According to LDA, an α-In2Se3-type monolayer of In2S3 (at +1% biaxial strain, relaxed from a polar start, fourfold metal below and sixfold above) (remark: not checked against measurements; another form is lower than the polar one) has a lattice constant of 3.863 Å, a thickness between its outer atomic planes of 6.26 Å, a height of the middle anion above the metals' mean of 0.397 Å, an out-of-plane 2D polarization (positive upward) of -13.43 pC/m, an electrostatic potential step (vacuum above minus below) of -1.517 V and a mean in-plane 2D stress (positive if tensile) of 1.12 N/m. At the HSE06+rVV10 on r2SCAN+rVV10 geometries level, one W atom on suspended single-layer 1H-WSe2 with two vertically aligned Se vacancies, one per face (remark: not checked against measurements; assumes that the spin changes freely; leaving the opening costs more) shows a barrier to pass through the sheet from where it lands of 1.73 eV. According to HSE06, H_i near the interfaces of the HfO2/SiO2/Si(001) stack (0.2 Å into the amorphous SiO2 from interface 1, the upper (001) face of Si against SiO2, bonded to 2 Si at charge +1, bonded to 1 Si at charge -1, Fermi level at the VBM of Si, against H2 molecules) (remark: one site in one model; not checked against measurements) has a formation energy (charge 0) of 1.20 eV and a formation energy (charge -1) of 1.86 eV. At the r2SCAN+rVV10 level, an adsorbed nickel cluster of 5 atoms on clean ZrN(100) (most stable structure that is 3D or stands on the surface) shows a shortest Ni-Ni distance within the cluster of 2.32 Å, a shortest distance to a surface N atom of 1.87 Å, a net Bader charge on the cluster of -1.23 e, a net Hirshfeld spin moment on the cluster of 2.4 μB and an adhesion energy against the free cluster frozen in this shape (positive if bound) of 10.11 eV. According to RPBE on r2SCAN geometries, Ag_Ta in a-TaN (averaged over sites) (remark: not checked against measurements; a learned potential made the glass) has a substitution energy (against bulk Ag and bulk Ta) of 2.89 eV. According to LDA, polar orthorhombic (Pca21) ZrO2 with Gd on 3.12% of the cation sites and F on 1.56% of the anion sites (stress-free, one quasi-random Zr31GdO63F cell, single domain, axis 1 the long one and 3 along the polarization as counted from fluorite) (remark: not checked against measurements) has a piezoelectric constant d33 of -3.5 pm/V, a piezoelectric constant d31 of -0.6 pm/V, a piezoelectric constant d32 of -2.9 pm/V, a piezoelectric constant d15 of -2.0 pm/V, a piezoelectric constant d24 of 9.1 pm/V and a piezoelectric constant d33,f of a clamped film (along c) of -4.75 pm/V. At the RPBE//rev-vdW-DF2 level, the reaction CH2N* → CH2* + N* on Hf/N-terminated HfN(100) (remark: not checked against measurements; the program warned about an electronic state) shows a reaction energy (each species adsorbed separately) of 1.28 eV. According to r2SCAN+rVV10 on rescaled r2SCAN geometries, F at an interstitial site (F_i) in NbAl3 in I4/mmm, #139 (in 1 bar HF + 1 bar H2, provided no compound precipitates) (remark: not checked against measurements) has a log10 of the solubility in F atoms per host atom (100 °C) of -31.4, a log10 of the solubility in F atoms per host atom (400 °C) of -19.3 and a log10 of the solubility in F atoms per host atom (800 °C) of -13.7. At the r²SCAN level, the recoil ejection of F from the surface of Si(100)-(2×1) surface with one OH and one H per dimer (all OH on one side of the dimer row) after substitution of F for OH at 2.5 sites/nm² (1.18 nm² slab at 0 K, F launched along the outward normal from 0.60 Å below the top atom, 1 bond to substrate Si) (remark: this method missed its lab check on differences between elements' cohesive energies) shows a frozen-atom removal energy (to take neutral F far away with every atom frozen) of 5.79 eV. According to ωB97M-V/SMD//B3LYP-D4 with 12 explicit outer waters, the complexation equilibrium [Co(H2O)6]²⁺ + H3SiO4⁻ ⇌ [Co(H3SiO4)(H2O)5]⁺ + H2O in water (ligand, in any protonation state: silicate) (remark: this method missed its lab check; the method's mean absolute error on like measurements is 1.8 log units) has a log10 of the binding constant at 25 °C of 3.5 and a standard Gibbs energy of reaction at 25 °C of -20.1 kJ/mol. At the r²SCAN level, Rh_i in amorphous Zr41Si11N48 (optimized from starting points in the largest free-volume pockets, avg. over sites) (remark: not checked against measurements; a learned potential made the glass) shows a solution energy (against bulk Rh) of -0.21 eV. At the RPBE ΔSCF on r2SCAN+rVV10 geometries level, a C atom (bonded to 3 H and C) of intact adsorbed acetic acid on bare (110)-oriented tungsten surface (adsorbed at an areal density of 0.88/nm²) (remark: not checked against measurements; at best metastable, as a reacted form is lower) shows a core-level C 1s binding-energy shift (relative to C bonded to 3 H and C in gaseous AcOH, after adding the adsorbate-free surface's work function) of -1.93 eV. According to ωB97M-V//r2SCAN+rVV10 with a CCSD(T) cluster correction, the reaction Ge-H* + SiH4 → Ge-SiH3* + H2 on H-terminated Ge(100)-(2×1), one H per surface dimer atom (1.28 nm² supercell) (remark: r2SCAN+rVV10 missed its lab check on barriers; other bonds change too) has a transition-state energy (relative to the separated reactants) of 2.04 eV. At the ωB97M-V/C-PCM//B3LYP-D4 level, the hydrolytic cleavage of the Si-Si bond of SiH(SiH3)(OH)-SiH3 in liquid water (cluster model for Si) (alternative direct route with no adduct rather than the lowest route found, in neat water with 3 additional explicit waters) (remark: this method missed its lab check) shows a Gibbs energy barrier at 25 °C (largest rise from the reactants or any minimum reached first) of 114.5 kJ/mol. According to PBEsol ΔSCF on r2SCAN+rVV10 geometries, a surface O atom (bonded to 3 Mo, and to Si of the adsorbate; 0.3 Å above the adsorbate-free surface's top heavy atom) beside reacted SiMe3(OEt) (split into C3H9Si (on O) and C2H5O (on Mo)) on Mo(110)-(2×1) with 0.5 ML of O in threefold hollow sites (adsorbed at an areal density of 0.89/nm²) (remark: its lab check passed, but had no case like this; other products may be lower) has a core-level O 1s binding energy (from the Fermi level, calibrated to one measured line) of 531.64 eV. According to rev-vdW-DF2, substitutional Cu at the Al site 2.1 Å below the Al/Ru-terminated RuAl(110) surface has a height of Cu above the clean surface's top atoms of -2.11 Å, a displacement of Cu from the lattice site of 0.01 Å, a distance from Cu to the nearest Ru of 2.56 Å, a distance from Cu to the nearest Al of 2.96 Å, a Bader charge of Cu of 0.05 e and a largest displacement of a host atom of 0.06 Å.